Computed values

Q: What does MGGAC give for a (100) slab of Pt5Mn [#65] (7.7 Å slab)?
A: The net moment is 0.84 μB/atom.

Task: estimate the PBEsol result for the (010) surface of MnPt6Zn5 [Cmmm] (18.1 Å film) (remark: not the ground state).
Answer: net moment 0.36 μB/atom